{"formula": "siloxane-terminated bare α-quartz SiO2(0001)", "case": "one impact of a neutral 50 eV Ar atom, normally incident, aimed 1.66 Å from a top-layer O atom and 1.59 Å from one 0.2 Å deep, substrate temperature 0 K, depths relative to the highest substrate atom, negative above it", "xc": "r²SCAN molecular dynamics", "remark": "the total energy wasn't well conserved; one trajectory, not a mean", "kinetic energy of the slab (at 28.4 fs) [eV]": 8.55, "kinetic energy of the slab (at 33.5 fs) [eV]": 6.62, "kinetic energy of the slab (at 44.2 fs) [eV]": 8.82, "kinetic energy of the slab (at 51.6 fs) [eV]": 19.07, "kinetic energy of the slab (at 177.1 fs) [eV]": 12.37, "kinetic energy of the slab (at 382.2 fs) [eV]": 7.65}
{"formula": "reaction Ir(MeCp)* + O* → Ir(cyclo[C(CH2)CHCHCHCH])* + OH* on Ir(100)", "xc": "harmonic transition-state theory on optB88-vdW//rev-vdW-DF2", "remark": "the same calculation in rev-vdW-DF2 missed its lab check on barriers; an adsorbate's ring lies on the surface, and has nearly left its metal", "log10 of the backward rate constant in s⁻¹ (300 °C, per site at unit coverages)": 1.7}
{"formula": "an extra O atom in amorphous TaB2", "case": "in one cell, at the highest saddle of the easiest endless path, with nearby atoms B 1.40, Ta 1.99, Ta 2.03 Å away, without zero-point energy", "xc": "PBEsol on rescaled r²SCAN geometries", "remark": "not checked against measurements; an unconverged hop may be higher; for H in metallic glasses such barriers are mostly above the measured ones; a learned potential made the glass", "activation energy of permeation (per atom, from triplet O2 gas) [eV]": 0.04, "activation energy of diffusion [eV]": 2.44}
{"formula": "monoclinic HfO2", "case": "(Zr_Hf–Lu_Hf) defect complex, charge 0, spin 1/2, about C1 symmetry, nucleus: O with 2 Hf at 2.11 to 2.21 Å and 1 Lu at 2.25 Å, with the most spin", "xc": "PBEsol on HSE06 geometries", "isotropic ¹⁷O hyperfine coupling a [MHz]": -16.8, "axial ¹⁷O hyperfine coupling b (A∥ = a + 2b) [MHz]": -67.2, "quadrupole coupling eQVzz/h of ¹⁷O [MHz]": -7.25, "net spin on the atom (in its Voronoi cell) [electrons]": 0.458}
{"formula": "H3PO4-promoted aqueous hydrolysis of the Si-Si bond of SiF3-SiH3 (Si cluster model)", "case": "explicit solvation by 3 further H2O, 1 mol dm⁻³ etchant, by an associative mechanism", "xc": "PBE0-D3(BJ)/SMD//B3LYP-D4", "remark": "this method missed its lab check; the change with temperature is unreliable", "log10 of the Eyring rate per bond in s⁻¹ (80 °C, 1 mol/L of etchant)": -5.8, "log10 of the Eyring rate per bond in s⁻¹ (160 °C, 1 mol/L of etchant)": -4.3}
{"formula": "the third transition state in the aqueous cleavage of the Si-N bond of SiF3-NHSiH3 (a cluster model of silicon nitride) by F⁻", "case": "2 further explicit waters, etchant at 1 mol/L, associative path; at this point: 2 H transfers", "xc": "ωB97M-V/SMD//B3LYP-D4", "Si-N Wiberg bond order (bond to the leaving group)": 0.52, "intrinsic atomic orbital charge on the central Si [e]": 1.96, "intrinsic atomic orbital charge on the leaving N [e]": -1.06}
{"formula": "Al", "sg": "Fm-3m", "case": "adsorbed N* on the (111) facet, unreconstructed vicinal (332), close-packed B-type steps (triangular microfacet), terrace width 13.1 Å, one N per 8.5 Å of step length, N in an fcc site at the step, bound to 2 step-edge and 1 terrace Al", "xc": "PBEsol", "remark": "not checked against measurements", "energy relative to its best terrace site [eV]": -0.08}
{"formula": "perovskite-phase SrZrO3 with Mg occupying 1 of the Sr sites in 8 formula units", "case": "σ = 0, SG Pm", "xc": "r²SCAN+rVV10", "remark": "not checked against measurements", "share of O in the valence band edge": 0.96, "share of Zr in the conduction band edge": 0.84, "share of Sr in the conduction band edge": 0.09, "share of O in the conduction band edge": 0.07}
{"formula": "gas-phase oxidative addition of HI to IrH(PF3)3 to form IrH2I(PF3)3", "xc": "collision theory for hard spheres 5 Å across", "remark": "not checked against measurements; no saddle was found, and the real rate may be far lower; one step's saddle wasn't found in DFT; may be far slower at low pressure", "log10 of an upper bound on the rate constant in cm³ molecule⁻¹ s⁻¹ (100 °C, high-pressure limit)": -9.7, "log10 of an upper bound on the rate constant in cm³ molecule⁻¹ s⁻¹ (200 °C, high-pressure limit)": -9.6, "log10 of an upper bound on the rate constant in cm³ molecule⁻¹ s⁻¹ (300 °C, high-pressure limit)": -9.6, "log10 of an upper bound on the rate constant in cm³ molecule⁻¹ s⁻¹ (400 °C, high-pressure limit)": -9.5}
{"formula": "borosilicate glass with four B to 15 Si (modelled as Si30B8O72)", "case": "reaction B-O + H2 → B-H + H-O of one molecule with one B-O bond, at one 1.37 Å bond picked as typical, with the attacked B bonded to 3 O, and the leaving O to 1 B and 1 Si at an angle of 118° to the bond", "xc": "PBE0-D3(BJ) on r²SCAN+rVV10 geometries", "remark": "the glass is a bond-switching model", "calculated gap of the cell at Γ (before the molecule comes) [eV]": 8.28, "calculated gap of the cell at Γ (with the molecule beside it, before it reacts) [eV]": 8.21}
{"formula": "MgZnO2 (Pmc21) with Ge on 12.5% of the Zn sites (2.6×10²¹ cm⁻³)", "case": "ordered alloy, periodic array of neutral dopants, at the undoped r2SCAN lattice, site symmetry m, no spin-orbit coupling", "xc": "HSE06 on r²SCAN geometries", "remark": "not checked against measurements; the host is distorted throughout the cell; another form is close in energy, and other methods may prefer it; one dopant per cell can't show mixed charge states", "number of free carriers per dopant in the host's bands": 0.00}
{"formula": "metathesis reaction NbBr5 + SiCl4 → NbBr4Cl + SiBrCl3 in the gas phase", "xc": "PW6B95-D3(BJ)//ωB97X-D3(BJ)", "remark": "not checked against measurements", "reaction enthalpy at 298 K [kJ/mol]": 8.4}
{"formula": "α-Ga2O3", "sg": "R-3c", "case": "Mg on Ga's site, charge +1", "xc": "HSE06 (partly with r²SCAN force constants) + T-matrix", "remark": "not checked against measurements; the defect's scattering is probably a little low; a charged defect's resonance can depend on the cell's size", "lowest resonant phonon-scattering frequency (sharp or broad, from the scattering phase shifts) [THz]": 3.4}
{"formula": "polar orthorhombic (Pca21) ZrO2 with Ba on 6.25% of the cation sites and compensating vacancies on 3.12% of the O sites", "case": "(001) film at 0% biaxial strain, one quasi-random Zr30Ba2O62 cell, uniform polarization reversal with oxygen crossing the cation planes, through Pbcm", "xc": "r²SCAN+rVV10", "remark": "not checked against measurements", "switching barrier [meV per formula unit]": 115.5, "energy of the reversed state relative to the start, with the dopants left in place [meV per formula unit]": 0.1, "spontaneous polarization (half the charge switched along c) [μC/cm²]": 59.7}
{"formula": "aqueous half-reaction [WO2F(OH)2(H2O)]⁻ + H⁺ + e⁻ ⇌ [WOF(OH)3]⁻ + H2O", "xc": "r²SCAN-D4/SMD//B3LYP-D4 with no outer waters", "remark": "the same calculation in ωB97M-V/SMD missed its lab check; the method's mean absolute error on like measurements is 0.26 V", "standard reduction potential vs SHE [V]": -0.76}
{"formula": "bare, unpassivated (100) TiN", "case": "Cl atom (bonded to Ti of the surface) of reacted PCl3 (split into Cl2P (on Ti) and Cl (on Ti)), θ = 0.86 nm⁻²", "xc": "RPBE ΔSCF on r²SCAN+rVV10 geometries", "remark": "its lab check passed, but had no case like this; other products may be lower", "core-level Cl 2p3/2 binding energy (from the Fermi level, calibrated to one measured line) [eV]": 198.00}
{"formula": "La-incorporated HfO2/SiO2 on Si(001)", "case": "O atom (bonded to 2 Si at 1.64 Å with an angle of 142°; 2.1 Å from the defect's centre; at the Si/SiO2 interface at the channel's lower face) at a Si dangling bond (backed by two Si and one O) with added Cl (charge 0; 0.4 Å into the amorphous SiO2 from the Si/SiO2 interface at the channel's lower face) in a stack", "xc": "HSE06 ΔSCF", "remark": "atoms' shifts narrowly missed their lab check; one small model of the interface", "core-level O 1s binding-energy shift (relative to the mean line inside the amorphous SiO2 on the channel's upper face without the defect) [eV]": -1.18}
{"formula": "H-passivated 4H-SiC(0001) with one H per top-layer Si atom", "case": "band of the Si-H stretch of SiH bonded to three C (5 modes per cell) at the reacting site before the step Si-H* + Hf(NMe2)4 → Si-Hf(NMe2)3* + HNMe2, 1.0 nm² surface cell", "xc": "rev-vdW-DF2", "mean length of the stretching bonds [Å]": 1.502}
{"formula": "bare ZrN(100) following hydrogen adsorption, 9.5 × 10¹⁴ cm⁻² H added", "case": "0.84 nm² supercell", "xc": "rev-vdW-DF2//r²SCAN+rVV10", "work function [eV]": 4.86, "change in work function from the unmodified surface [eV]": 2.14}
{"formula": "diamond cubic Si", "sg": "Fd-3m", "case": "Au on Si's site next to Sn on Si's site, net spin 2 μB at charge +1 and 1 μB at charge 0", "xc": "r²SCAN", "remark": "the spin is unsure; a lower electronic state was found; such energies were too low in their lab check", "vertical emission energy if radiative (electron capture at charge +1) [eV]": 0.50, "vertical photoionization energy (electron release from charge 0) [eV]": 0.71, "vertical emission energy if radiative (hole capture at charge 0) [eV]": 0.06, "vertical photoionization energy (hole release from charge +1) [eV]": 0.27}
{"formula": "C_2O≡Si• near the interface of SiO2 on 3C-SiC(001)", "case": "0.8 Å into the 3C-SiC from interface 1, total charge 0, reaction: Si• + H2O → Si-OH + H", "xc": "RPBE", "remark": "one path at one site in one model; the bonds that change differ from those named; the products have a lower arrangement; not checked against measurements", "reaction energy (final less initial state) [eV]": 2.17}
{"formula": "wurtzite AlN", "sg": "P63mc", "case": "Si on Al's site next to interstitial N, charge -1, spin 1/2, about C1 symmetry, nucleus: Si with 4 N at 1.71 to 1.85 Å, part of the defect and with the most spin", "xc": "DD-PBE0 on HSE06 geometries", "remark": "this charge is never the stable one", "net spin on the atom (in its Voronoi cell) [electrons]": 0.317}
{"formula": "dissociation of adsorbed SiFI2 into adsorbed SiFI and I on Mo/Si-terminated tetragonal MoSi2(110)", "xc": "r²SCAN+rVV10//rev-vdW-DF2", "remark": "the same calculation in rev-vdW-DF2 missed its lab check; the top lies below the separated reactants or products", "activation barrier from the adsorbed reactant [eV]": 0.18}
{"formula": "ZnO", "case": "F_O, charge state +1", "xc": "HSE06 (partly with r²SCAN force constants) + T-matrix", "remark": "not checked against measurements; the defect's scattering is probably a little low; a charged defect's resonance can depend on the cell's size", "lowest resonant phonon-scattering frequency (sharp or broad, from the scattering phase shifts) [THz]": 2.9}
{"formula": "the reaction Pt(CH3)2(CO)2(g) + 2 (CH3)2NNH2(g) → Pt(s) + 2 CH3NCH2(g) + 2 HCN(g) + 2 CO(g) + 5 H2(g)", "xc": "optB88-vdW//rev-vdW-DF2", "remark": "this method missed its lab check, putting depositions too far uphill", "electronic reaction energy [eV]": 4.73, "reaction free energy with each gas at 1 bar (200 °C) [eV]": -1.73, "reaction free energy with each gas at 1 bar (300 °C) [eV]": -2.79, "reaction free energy with each gas at 1 bar (400 °C) [eV]": -3.87}
{"formula": "diamond (C)", "case": "Pt_C, charge +1, spin 1/2, about C3v symmetry, nucleus: C with 3 C at 1.50 Å and 1 Pt at 1.86 Å, with the most spin", "xc": "r²SCAN on HSE06 geometries", "net spin on the atom (in its Voronoi cell) [electrons]": 0.359}
{"formula": "wet-etch step in which aqueous HF2⁻ and NH4⁺ together break the W-O bond of the WO3 model WO2(OH)-OWO2OH", "case": "1 M pre-complexed etchant, +3 explicit H2O, new metal-ligand bond forms first", "xc": "r²SCAN-D4/SMD//B3LYP-D4", "remark": "this method missed its lab check; the change with temperature is unreliable; the vibrations don't confirm a saddle; the metal has fewer neighbors than in many solids, so may react far more easily than its film; the metal may hold too few waters; ωB97M-V's barriers on metals are below measured ones; forms with a further bridge, which can be much lower, were left out", "log10 of the Eyring rate per bond in s⁻¹ (80 °C, 1 mol/L of preassociated etchant)": 5.0}
{"formula": "Ga-Zn-O in the amorphous phase (Ga:Zn at. ratio 1:5)", "case": "Ga atom (bonded to 4 O; 3.73 Å from the defect) at interstitial H (charge +1; as a hydroxyl; nearest metals Zn at 2.4 Å, Zn at 2.5 Å, Zn at 2.5 Å, Zn at 2.6 Å and Zn at 2.8 Å)", "xc": "HSE06 on r²SCAN geometries", "remark": "such values missed their lab check; a learned potential made the glass; includes a lasting rearrangement of the glass", "quadrupole coupling C_Q of ⁷¹Ga [MHz]": -14.8}
{"formula": "Mo(HI)NI adsorbed on Mo/N-terminated β-Mo2N(001)", "xc": "r²SCAN+rVV10//rev-vdW-DF2", "remark": "the same calculation in rev-vdW-DF2 missed its lab check; some starts fell apart, so it may be short-lived", "formation energy (against Mo(s), HI(g), NH3(g) and H2(g)) [eV]": -1.71}
{"formula": "EtSH adsorbed on hydroxylated tetragonal SrTiO3(001), SrO-ended, with 3.3 OH that bridge two Sr and 3.3 lattice OH per nm²", "case": "adsorbed without dissociation, 0.83/nm²", "xc": "HSE06-D3//r²SCAN+rVV10", "remark": "not checked against measurements; the real surface's reconstruction is left out; the surface is metastable, as it has a lower form; at best metastable, as a reacted form is lower in r2SCAN+rVV10", "adsorption energy (negative if bound) [eV]": -0.92}
{"formula": "NiSi", "sg": "Pnma", "case": "Al-C pair (Al on Si's site and C off-centre on a vacant Ni site), MnP type structure, 96-site supercell", "xc": "r²SCAN", "remark": "not checked against measurements; may include binding to the vacancy beside C; the interaction reaches far, so further shells and periodic images may matter; only an order of magnitude, with no vibrational entropy", "log10 of the equilibrium pairing constant (the pairs' concentration over the product of the lone atoms', all per host atom, in dilute solution at 100 °C)": 4.3, "log10 of the equilibrium pairing constant (the pairs' concentration over the product of the lone atoms', all per host atom, in dilute solution at 400 °C)": 2.7}
{"formula": "a-Ta36Al54C10", "case": "rapidly cooled from the liquid state", "xc": "r²SCAN on PBEsol geometries", "remark": "a learned potential made the glass", "density of states at the Fermi level [states/(eV atom)]": 0.40}